With DFT (r2SCAN), we obtain for FeGaN₂ in I-42d a largest atomic moment of 3.38 μB, a magnetisation of 0.00 T and a lead of parallel spins over the best other order of -552 meV per magnetic atom. Calculations on SrIr₄Ga₃Bi in P4/nmm with DFT (r2SCAN) (remark: the magnetic order is undecided) yield a largest atomic moment of 0.07 μB, a magnetisation of 0.03 T, a size of the spin polarisation at Fermi level of 12 % and a lead of parallel spins over the best other order of 2 meV per magnetic atom.